Calculated properties

PBEsol gives Al₂NaKPo₃Te (space group C2) a bulk modulus of 22 GPa.

PET-MAD-S 1.6+D3(BJ) (machine-learned potential) predicts that CaCs₂H₂F₂ (space group I4/mmm) has a bulk modulus of 25 GPa.

PET-OMat-S (machine-learned potential) gives the yttrium gold boride YAu₃B₂ (space group P6/mmm) a bulk modulus of 151 GPa.

MACE-MPA-0 (machine-learned potential) predicts that Ba2La2O5 (space group C2/m) has a bulk modulus of 86 GPa.